Relaxed structures from a DFT study of Al on C's site next to N on C's site in C (Fd-3m)

They can include metastable forms and reference structures, such as a clean host or a free molecule. Learned potentials proposed many of the starting structures, and made any amorphous part.

A periodic cell (AlC254N, charge +1, net moment 1 μB), relaxed in HSE06:
256
Lattice="-7.0913 7.0913 7.0913 7.0913 -7.0913 7.0913 7.0913 7.0913 -7.0913" pbc="T T T"
C 5.315 7.088 -5.315
C 5.313 5.32 -3.548
C 9.017 5.157 -3.385
C 4.43 4.433 -2.661
C 4.421 7.983 -2.653
C 7.977 4.407 -2.634
C 6.172 6.223 -2.623
C 5.32 3.548 -1.775
C 3.543 5.321 -1.772
C 7.087 5.323 -1.759
C 3.539 8.867 -1.77
C 8.871 3.515 -1.742
C 5.29 7.094 -1.742
C 9.75 0.883 -0.884
C 7.976 2.646 -0.874
C 4.434 2.663 -0.89
C 2.658 4.436 -0.889
C 6.204 4.432 -0.883
C 9.753 4.427 -0.875
C 4.417 6.208 -0.871
C 2.655 7.976 -0.885
C 7.093 0 0
C 1.78 1.8 -0.027
C 5.325 1.778 -0.005
C 8.865 1.765 0.007
C 0.002 3.548 -0.001
C 7.092 3.545 0.004
C 3.549 3.554 -0.005
C 1.772 5.32 -0.001
C 5.316 5.321 0.004
C 3.537 7.091 0.008
C 1.769 8.858 -0.004
C 3.542 10.639 0.001
C 1.763 12.411 -0.009
C 0.006 14.173 -0.005
C 0.908 0.925 0.848
C 0.865 11.477 0.842
C 6.207 -0.885 0.886
C 9.749 -0.887 0.886
C 4.445 0.894 0.879
C 7.978 0.883 0.889
C 11.522 0.885 0.888
C -0.883 2.659 0.885
C 2.665 2.675 0.879
C 6.208 2.661 0.887
C 9.75 2.656 0.89
C 0.886 4.435 0.885
C 4.433 4.436 0.887
C 7.977 4.431 0.889
C -0.885 6.204 0.888
C 2.655 6.206 0.89
C 6.203 6.206 0.889
C 0.884 7.974 0.885
C 4.429 7.977 0.89
C 2.658 9.745 0.884
N 1.911 0.129 1.644
C -0.115 12.261 1.639
C 3.55 -1.764 1.775
C 7.092 -1.77 1.775
C 5.324 0.003 1.769
C 8.864 -0.001 1.774
C 0.006 1.777 1.782
C 3.573 1.803 1.765
C 7.093 1.773 1.773
C 10.635 1.773 1.776
C -1.772 3.546 1.776
C 8.863 3.545 1.774
C 1.774 3.553 1.771
C 5.325 3.553 1.772
C 0 5.319 1.773
C 3.545 5.321 1.773
C 7.091 5.32 1.774
C 1.77 7.089 1.774
C 5.317 7.091 1.775
C -0.004 8.856 1.769
C 3.545 8.86 1.774
C 1.767 10.621 1.766
Al 0.886 -0.873 2.646
C 2.698 0.93 2.637
C -0.919 11.486 2.64
C 6.205 -2.659 2.66
C 9.749 -2.659 2.659
C 4.438 -0.885 2.658
C 7.977 -0.886 2.659
C 11.52 -0.887 2.66
C -0.914 0.916 2.677
C 6.207 0.887 2.658
C 9.749 0.886 2.66
C 0.886 2.669 2.66
C 4.444 2.674 2.657
C 7.977 2.659 2.659
C -0.887 4.434 2.66
C 2.659 4.436 2.659
C 6.207 4.435 2.658
C -2.66 6.204 2.659
C 0.885 6.205 2.659
C 4.431 6.205 2.659
C -0.888 7.974 2.658
C 2.659 7.975 2.66
C 0.884 9.742 2.658
C 4.441 9.739 2.658
C 2.677 11.498 2.659
C 7.092 -3.545 3.545
C 5.322 -1.775 3.547
C 8.863 -1.772 3.544
C 3.55 -0.003 3.536
C 7.092 -0.002 3.543
C 10.633 0.001 3.547
C -1.797 1.799 3.55
C 1.764 1.782 3.544
C 5.321 1.774 3.541
C 8.862 1.772 3.545
C 7.091 3.545 3.543
C -0.003 3.552 3.549
C 3.546 3.55 3.543
C -1.774 5.32 3.545
C 1.77 5.32 3.544
C 5.318 5.319 3.544
C 8.862 5.319 3.544
C 0 7.09 3.544
C 3.545 7.089 3.546
C -1.776 8.86 3.542
C 1.773 8.857 3.546
C -0.004 10.623 3.541
C 3.572 10.607 3.555
C -0.115 0.133 3.694
C 4.44 -2.664 4.437
C 7.977 -2.656 4.429
C 6.205 -0.887 4.431
C 9.749 -0.886 4.432
C 4.431 0.89 4.429
C 7.976 0.881 4.427
C -0.893 2.673 4.44
C 2.66 2.662 4.43
C 6.204 2.656 4.427
C 9.747 2.662 4.431
C -2.662 4.435 4.431
C 0.885 4.435 4.433
C 4.429 4.433 4.428
C 7.976 4.431 4.429
C -0.884 6.205 4.429
C 2.655 6.204 4.429
C 6.204 6.204 4.429
C -2.658 7.977 4.428
C 0.886 7.975 4.432
C 4.434 7.974 4.432
C -0.888 9.746 4.432
C 2.662 9.739 4.437
C 2.676 -0.887 4.457
C 0.865 0.931 4.478
C 5.325 -3.55 5.323
C 8.864 -3.539 5.311
C 3.572 -1.782 5.348
C 7.092 -1.773 5.318
C 1.767 0.006 5.334
C 5.318 -0.003 5.316
C 8.862 -0.001 5.317
C 3.542 1.772 5.317
C 7.09 1.762 5.307
C 1.769 3.549 5.32
C 5.314 3.541 5.31
C 8.86 3.544 5.314
C -1.777 3.554 5.323
C -3.545 5.321 5.314
C -0.001 5.321 5.319
C 3.538 5.318 5.311
C 7.088 5.315 5.312
C -1.767 7.092 5.311
C 1.772 7.089 5.319
C 5.319 7.087 5.318
C -3.542 8.869 5.31
C 0.001 8.86 5.319
C 3.55 8.855 5.324
C -0.002 1.809 5.355
C 6.208 -6.203 6.205
C 4.434 -4.435 6.207
C 7.978 -4.419 6.192
C 6.207 -2.659 6.206
C 0.884 -0.885 6.213
C 4.441 -0.886 6.216
C 7.977 -0.887 6.204
C -0.893 0.894 6.219
C 2.658 0.888 6.21
C 6.203 0.882 6.2
C 7.974 2.64 6.186
C -2.663 2.662 6.207
C 0.882 2.678 6.224
C 4.429 2.657 6.202
C -4.431 4.434 6.202
C -0.887 4.437 6.208
C 2.656 4.432 6.202
C 6.199 4.424 6.191
C -2.647 6.206 6.19
C 0.886 6.205 6.205
C 4.419 6.202 6.192
C -4.426 7.984 6.189
C -0.884 7.977 6.202
C 5.322 -5.322 7.095
C 3.55 -3.551 7.1
C 1.773 -1.774 7.098
C 5.324 -1.775 7.098
C -0.004 0.004 7.099
C 3.545 -0.001 7.095
C 7.09 -0.003 7.089
C -1.778 1.778 7.099
C 1.769 1.777 7.097
C 5.313 1.764 7.086
C 3.539 3.542 7.088
C 7.089 3.509 7.055
C -0.001 3.557 7.102
C -1.771 5.322 7.089
C 1.771 5.319 7.092
C 5.294 5.314 7.065
C -3.519 7.099 7.061
C 3.544 7.088 7.091
C -4.393 6.227 7.934
C 6.177 6.187 7.948
C 4.434 -2.66 7.981
C 2.659 -0.887 7.98
C 0.884 0.888 7.981
C 4.429 0.883 7.978
C 6.198 2.645 7.969
C -0.889 2.664 7.982
C 2.655 2.658 7.979
C -2.661 4.435 7.974
C 0.885 4.437 7.983
C 4.421 4.426 7.972
C 3.545 -1.773 8.866
C 1.77 -0.001 8.866
C 5.317 -0.002 8.864
C -0.002 1.775 8.866
C 3.537 1.765 8.864
C -1.773 3.548 8.867
C 1.771 3.547 8.865
C 5.29 3.515 8.861
C 3.542 5.316 8.862
C 2.655 0.883 9.749
C 4.417 2.644 9.747
C 4.419 -4.419 9.753
C 2.655 -2.656 9.751
C 0.885 -0.886 9.75
C -0.885 0.884 9.751
C 0.885 2.66 9.75
C 3.538 -3.538 10.637
C 0 -0.001 10.636
C 3.545 -0.001 10.634
C -1.767 1.766 10.639
C 1.772 1.773 10.635
C 3.543 3.545 10.634
C 2.659 -0.886 11.519
C 0.886 0.887 11.52
C -0.884 2.658 11.522
C 2.658 2.662 11.519
C 1.774 0.002 12.402
C 0.002 1.774 12.407
C 0.886 -0.887 13.286

A periodic cell (AlC254N), relaxed in HSE06:
256
Lattice="-7.0913 7.0913 7.0913 7.0913 -7.0913 7.0913 7.0913 7.0913 -7.0913" pbc="T T T"
C 6.204 6.202 -6.201
C 7.089 5.319 -5.316
C 5.318 7.091 -5.316
C 6.203 4.432 -4.431
C 4.432 6.205 -4.432
C 7.087 3.547 -3.543
C 5.317 5.318 -3.546
C 3.545 7.091 -3.547
C 2.662 2.658 -2.659
C 6.203 2.66 -2.658
C 4.431 4.427 -2.663
C 7.965 4.438 -2.652
C 6.201 6.207 -2.659
C 4.431 7.977 -2.661
C 9.711 2.681 -2.621
C 3.547 1.773 -1.773
C 7.087 1.775 -1.77
C 10.639 1.782 -1.768
C 1.775 3.543 -1.772
C 5.316 3.545 -1.772
C 3.545 5.308 -1.782
C 7.084 5.322 -1.769
C 5.316 7.089 -1.776
C 3.544 8.862 -1.776
C 8.832 3.545 -1.74
C 2.662 0.886 -0.884
C 6.204 0.89 -0.888
C 9.753 0.885 -0.886
C 0.898 2.658 -0.874
C 4.432 2.659 -0.886
C 7.96 2.663 -0.869
C 2.659 4.428 -0.889
C 6.201 4.432 -0.882
C 4.428 6.188 -0.903
C 2.653 7.971 -0.898
C 0.004 -0.005 0.007
C 3.547 0.002 -0.001
C 7.094 0.007 -0.003
C 10.639 -0.001 0.003
C 1.779 1.772 0.007
C 5.317 1.774 0.001
C 8.863 1.776 0.002
C 0 3.543 0.003
C 3.545 3.544 0
C 7.081 3.545 0.01
C 1.768 5.311 -0.004
C 5.314 5.316 0
C 3.545 7.059 -0.031
C 1.746 8.864 -0.026
C 4.41 7.94 0.848
C 2.661 -0.886 0.889
C 6.211 -0.875 0.881
C 9.754 -0.884 0.887
C 0.888 0.886 0.891
C 4.432 0.888 0.887
C 7.981 0.89 0.886
C 11.524 0.886 0.89
C -0.887 2.658 0.89
C 2.661 2.658 0.889
C 6.2 2.66 0.891
C 9.75 2.66 0.889
C 0.883 4.428 0.887
C 4.43 4.43 0.887
C 7.974 4.432 0.891
C 2.652 6.192 0.88
C 6.205 6.205 0.89
C 0.874 7.971 0.881
C 2.628 9.729 0.856
C 0.885 11.521 0.889
C 3.419 8.723 1.647
C 3.548 -1.768 1.776
C 10.638 -1.773 1.773
C 7.123 -1.741 1.773
C 1.771 0.002 1.775
C 5.32 0.004 1.772
C 8.873 0.009 1.773
C -0.001 1.773 1.775
C 3.546 1.773 1.774
C 7.091 1.774 1.773
C 10.638 1.775 1.775
C -1.776 3.544 1.775
C 1.772 3.544 1.773
C 5.316 3.544 1.775
C 8.863 3.546 1.775
C -0.01 5.308 1.773
C 3.542 5.313 1.77
C 7.092 5.315 1.776
C -1.775 7.091 1.773
C 1.741 7.059 1.773
C 5.309 7.086 1.775
C -0.004 8.862 1.772
C -1.774 10.636 1.774
C 1.768 10.634 1.776
C 6.242 -2.621 2.638
C 2.62 7.94 2.638
C 9.752 -2.659 2.659
C 2.628 -2.629 2.681
C 0.872 -0.872 2.663
C 4.432 -0.882 2.66
C 7.994 -0.87 2.656
C -0.891 0.89 2.661
C 2.659 0.888 2.66
C 6.205 0.888 2.659
C 9.754 0.891 2.659
C -2.66 2.659 2.66
C 0.886 2.659 2.66
C 4.431 2.659 2.659
C 7.977 2.659 2.66
C -0.891 4.427 2.659
C 2.659 4.43 2.658
C 6.204 4.429 2.66
C -2.66 6.205 2.66
C 0.869 6.188 2.656
C 4.431 6.197 2.659
C -0.889 7.977 2.659
C -2.659 9.751 2.659
C 0.882 9.75 2.66
C 5.318 -1.765 3.546
C 8.866 -1.772 3.542
C 1.746 -1.746 3.546
C -0.008 0.008 3.546
C 3.544 0.004 3.548
C 7.093 0.004 3.544
C -1.775 1.774 3.545
C 1.773 1.774 3.545
C 5.316 1.773 3.544
C 8.864 1.773 3.545
C -3.545 3.545 3.546
C 0 3.545 3.545
C 3.547 3.544 3.544
C 7.091 3.544 3.546
C -1.774 5.318 3.545
C 1.772 5.316 3.542
C 5.319 5.312 3.547
C -3.544 7.091 3.546
C -0.004 7.089 3.544
C 3.547 7.086 3.537
C -1.774 8.866 3.544
C 1.764 8.864 3.546
C -3.545 10.635 3.544
C 3.419 -3.419 3.687
C 7.977 -2.663 4.433
C 2.653 -0.875 4.439
C 6.203 -0.884 4.431
C 9.749 -0.89 4.429
C 0.884 0.89 4.432
C 4.431 0.888 4.433
C 7.975 0.887 4.429
C -0.887 2.66 4.431
C 2.663 2.66 4.428
C 6.201 2.658 4.429
C 9.75 2.658 4.431
C -2.659 4.432 4.431
C 0.89 4.432 4.429
C 4.432 4.429 4.433
C 7.98 4.428 4.432
C -4.429 6.202 4.432
C -0.887 6.207 4.429
C 2.662 6.205 4.433
C 6.21 6.191 4.438
C -2.658 7.981 4.429
C 0.883 7.979 4.431
C 6.239 -4.453 4.467
C 4.41 -2.621 4.47
C 4.452 7.943 4.467
C 7.116 -5.324 5.344
C 5.309 -3.548 5.324
C 7.088 -1.775 5.316
C 1.769 0.007 5.323
C 5.316 0.004 5.321
C 8.86 -0.004 5.312
C 0.002 1.775 5.315
C 3.545 1.774 5.319
C 7.083 1.773 5.311
C -1.771 3.547 5.315
C 1.782 3.545 5.309
C 5.318 3.544 5.319
C 8.863 3.543 5.317
C -3.544 5.319 5.317
C 0.003 5.322 5.312
C 3.548 5.315 5.32
C 7.095 5.311 5.323
C -5.312 7.087 5.323
C -1.774 7.099 5.311
C 1.774 7.094 5.316
C 5.323 7.066 5.344
C 3.545 -1.741 5.351
C 6.21 -6.211 6.219
C 4.431 -4.432 6.213
C 2.652 -2.652 6.218
C 6.205 -2.663 6.205
C 0.883 -0.884 6.209
C 4.428 -0.87 6.222
C 7.974 -0.89 6.202
C -0.888 0.887 6.202
C 2.658 0.89 6.209
C 6.201 0.887 6.203
C -2.659 2.659 6.201
C 0.903 2.663 6.188
C 4.432 2.659 6.205
C 7.963 2.656 6.191
C -4.431 4.43 6.205
C -0.88 4.438 6.194
C 2.663 4.432 6.202
C 6.204 4.428 6.208
C -6.202 6.201 6.209
C -2.656 6.219 6.191
C 0.889 6.208 6.202
C 4.433 6.193 6.217
C 5.319 -5.32 7.098
C 3.542 -3.543 7.097
C 1.768 -1.769 7.099
C 5.314 -1.772 7.094
C -0.003 0.002 7.094
C 3.545 0.009 7.102
C 7.084 -0.004 7.088
C -1.774 1.773 7.083
C 1.774 1.776 7.091
C 5.317 1.773 7.092
C -3.543 3.543 7.087
C 0.031 3.545 7.06
C 3.547 3.546 7.091
C 7.089 3.543 7.091
C -5.316 5.315 7.095
C -1.773 5.345 7.065
C 1.78 5.322 7.088
C 5.319 5.312 7.098
C -0.849 2.681 7.939
C -2.638 4.463 7.947
C 4.43 -2.659 7.98
C 2.659 -0.884 7.982
C 6.201 -0.89 7.978
C 0.886 0.885 7.981
C 4.431 0.891 7.983
C 2.661 2.66 7.978
C 6.203 2.658 7.978
C 0.899 4.439 7.971
C 4.432 4.429 7.981
C -1.632 3.672 8.738
C 3.545 -1.773 8.866
C 1.775 -0.001 8.867
C 0.004 1.782 8.867
C 3.547 1.775 8.866
C 1.778 3.549 8.861
Al -2.661 2.66 9.75
C 2.661 -2.662 9.752
C 0.898 -0.899 9.752
C -0.852 0.851 9.772
C 2.662 0.886 9.752
C 0.894 2.66 9.75
C 1.779 -1.779 10.638
C 0.025 -0.026 10.643
C 1.778 1.771 10.639
C 0.004 3.543 10.628
N -1.643 1.643 10.767
C 0.899 0.881 11.529

A periodic cell (AlC254N, charge -1, net moment 1 μB), relaxed in HSE06:
256
Lattice="-7.0913 7.0913 7.0913 7.0913 -7.0913 7.0913 7.0913 7.0913 -7.0913" pbc="T T T"
C 9.762 4.408 -4.391
C 4.43 6.204 -4.432
C 6.205 7.973 -4.436
C 7.863 6.063 -4.304
C 10.635 3.52 -3.515
C 5.311 5.314 -3.542
C 8.846 5.274 -3.495
C 3.545 7.091 -3.546
C 7.069 7.068 -3.518
C 5.32 8.861 -3.548
C 4.427 4.431 -2.66
C 2.659 6.207 -2.66
C 4.43 7.978 -2.658
C 9.75 2.641 -2.639
C 7.979 4.399 -2.621
C 6.182 6.205 -2.634
C 5.316 3.543 -1.772
C 3.543 5.32 -1.772
C 7.085 5.31 -1.759
C 1.775 7.093 -1.772
C 5.305 7.089 -1.76
C 3.545 8.865 -1.774
C 8.86 3.524 -1.749
C 7.976 2.646 -0.874
C 4.427 2.658 -0.891
C 11.518 2.658 -0.884
C 2.659 4.436 -0.89
C 6.2 4.428 -0.88
C 9.749 4.427 -0.878
C 0.893 6.207 -0.881
C 4.424 6.206 -0.88
C 7.975 6.203 -0.881
C 2.66 7.98 -0.886
C 6.202 7.978 -0.885
C 0.891 9.751 -0.891
C 2.657 11.501 -0.93
C 1.753 1.806 -0.041
C 5.309 1.762 -0.004
C 8.861 1.764 0.007
C 12.4 1.776 -0.005
C 3.544 3.546 -0.001
C 7.087 3.538 0.004
C 10.634 3.545 0.003
C 1.775 5.32 0.002
C 5.314 5.318 0.002
C 8.862 5.316 0.003
C 0.008 7.094 0.007
C 3.542 7.092 0.003
C 7.09 7.091 0.001
C 1.775 8.867 0.001
C 0.011 10.646 -0.004
C 0.771 1.001 0.763
C 6.201 -0.888 0.887
C 9.749 -0.886 0.888
C 13.293 -0.885 0.884
C 4.416 0.869 0.883
C 7.975 0.882 0.889
C 11.521 0.885 0.885
C 2.658 2.662 0.884
C 6.2 2.654 0.887
C 9.749 2.655 0.888
C 0.887 4.434 0.885
C 4.432 4.434 0.886
C 7.975 4.429 0.887
C -0.883 6.206 0.888
C 2.659 6.206 0.888
C 6.203 6.205 0.885
C 0.891 7.98 0.889
C 4.43 7.979 0.886
C -0.882 9.755 0.887
C 2.661 9.754 0.887
C 0.903 11.539 0.883
Al 1.83 -0.057 1.75
C -0.026 1.799 1.749
C 7.091 -1.773 1.774
C 10.636 -1.771 1.772
C 5.31 -0.012 1.776
C 8.863 -0.001 1.773
C 12.409 -0.001 1.772
C 3.578 1.8 1.791
C 7.088 1.768 1.773
C 10.636 1.77 1.772
C 1.773 3.546 1.772
C 8.862 3.543 1.771
C 5.331 3.558 1.773
C 0.002 5.319 1.772
C 3.544 5.319 1.772
C 7.092 5.321 1.77
C -1.77 7.093 1.771
C 1.774 7.092 1.773
C 5.315 7.092 1.77
C 0.005 8.867 1.773
C 3.545 8.864 1.774
C 1.784 10.644 1.776
C -0.028 12.377 1.791
C 3.676 -1.903 1.942
C 6.212 -2.661 2.665
C 9.75 -2.655 2.654
C 4.456 -0.899 2.7
C 7.978 -0.885 2.658
C 6.203 0.884 2.661
C 9.75 0.884 2.657
C 0.89 2.658 2.656
C 4.46 2.684 2.656
C 7.976 2.656 2.656
C 11.522 2.658 2.655
C -0.886 4.433 2.655
C 2.66 4.433 2.659
C 6.21 4.439 2.654
C 9.749 4.431 2.653
C 0.889 6.205 2.657
C 4.428 6.205 2.654
C -0.884 7.979 2.656
C 2.657 7.977 2.658
C 6.202 7.977 2.654
C 4.433 9.743 2.665
C 0.889 9.752 2.661
C -0.911 11.495 2.656
C 2.8 1 2.787
C 7.094 -3.543 3.543
C 8.864 -1.767 3.541
C 7.094 -0.001 3.549
C 8.865 1.768 3.54
C 0.003 3.544 3.543
C 7.092 3.546 3.54
C 10.637 3.542 3.537
C 3.55 3.553 3.549
C -1.769 5.318 3.537
C 1.772 5.319 3.545
C 5.314 5.321 3.537
C 8.862 5.318 3.535
C 0.004 7.09 3.54
C 3.54 7.091 3.541
C 7.086 7.093 3.534
C -1.774 8.863 3.54
C 1.773 8.861 3.549
C 5.316 8.861 3.543
C 5.344 -1.772 3.577
C 3.59 0.018 3.597
C 1.796 1.795 3.573
C 5.329 1.776 3.553
C -0.004 10.626 3.553
C 4.436 -2.664 4.448
C 7.981 -2.649 4.425
C 2.661 -0.889 4.449
C 0.891 0.882 4.436
C 7.98 0.887 4.432
C -0.884 2.657 4.43
C 6.211 2.662 4.433
C 9.75 2.652 4.42
C -2.656 4.428 4.418
C 0.886 4.433 4.434
C 4.433 4.437 4.432
C 7.975 4.431 4.418
C -0.879 6.205 4.42
C 2.657 6.204 4.431
C 6.193 6.207 4.415
C -2.658 7.98 4.418
C 0.886 7.975 4.432
C 4.422 7.974 4.425
C -0.889 9.744 4.433
C 6.223 -0.886 4.452
C 4.465 0.885 4.47
C 2.658 2.682 4.457
C 5.319 -3.546 5.324
C 8.862 -3.528 5.3
C 3.547 -1.775 5.33
C 7.101 -1.769 5.326
C 1.774 -0.002 5.326
C 5.34 0.004 5.342
C 0.002 1.771 5.318
C 3.553 1.778 5.332
C 7.096 1.774 5.321
C -1.773 3.545 5.316
C 5.32 3.548 5.319
C 8.865 3.533 5.296
C 1.775 3.558 5.331
C -3.541 5.313 5.291
C -0.001 5.319 5.317
C 3.544 5.32 5.319
C 7.076 5.322 5.293
C -1.76 7.09 5.296
C 1.771 7.089 5.319
C 5.301 7.093 5.3
C -3.549 8.879 5.293
C -0.002 8.859 5.321
C 3.541 8.854 5.326
C 7.978 -4.403 6.174
C 6.206 -2.655 6.207
C 4.437 -0.885 6.213
C 2.661 0.888 6.21
C 6.218 0.888 6.217
C -2.66 2.663 6.206
C 0.886 2.662 6.206
C 4.436 2.664 6.211
C -0.891 4.433 6.206
C 2.657 4.439 6.211
C 6.206 4.437 6.2
C -2.638 6.207 6.161
C 0.884 6.204 6.205
C 4.428 6.205 6.202
C 7.95 6.211 6.154
C -4.438 8.005 6.154
C -0.888 7.973 6.201
C 2.657 7.971 6.21
C 6.176 7.977 6.174
C -5.315 5.32 6.985
C -3.548 7.087 6.985
C 7.088 -3.536 7.087
C 5.319 -1.77 7.095
C 3.547 0.002 7.094
C -1.773 1.773 7.092
C 1.773 1.774 7.092
C 5.326 1.777 7.095
C -0.001 3.545 7.092
C 3.546 3.549 7.093
C -3.55 3.553 7.094
C -1.78 5.322 7.094
C 1.772 5.322 7.094
C 5.318 5.32 7.09
C -0.004 7.088 7.092
C 3.543 7.088 7.093
C 7.057 7.111 7.051
N -4.414 6.187 7.634
C 6.181 -4.409 7.979
C 4.426 -2.653 7.979
C 2.658 -0.885 7.978
C 0.887 0.885 7.976
C 4.434 0.889 7.978
C -0.879 2.651 7.979
C 2.658 2.661 7.976
C -2.65 4.423 8.005
C 0.885 4.434 7.977
C 4.43 4.432 7.977
C 5.306 -3.534 8.86
C 3.542 -1.77 8.861
C 1.772 0 8.86
C 0.003 1.769 8.86
C 3.542 1.771 8.861
C -1.757 3.529 8.864
C 1.772 3.548 8.861
C 5.306 3.533 8.865
C 0.885 -0.885 9.743
C 4.433 -0.885 9.745
C 2.657 0.887 9.743
C 0.887 2.661 9.745
C 4.425 2.654 9.745
C 3.546 0.001 10.626
C 1.771 1.778 10.625
C 3.542 3.549 10.628
C 2.658 -0.885 11.504
C 0.879 0.893 11.504
C -0.889 2.662 11.518
C 2.657 2.671 11.506
C 1.763 0.01 12.377
C -0.007 1.779 12.395
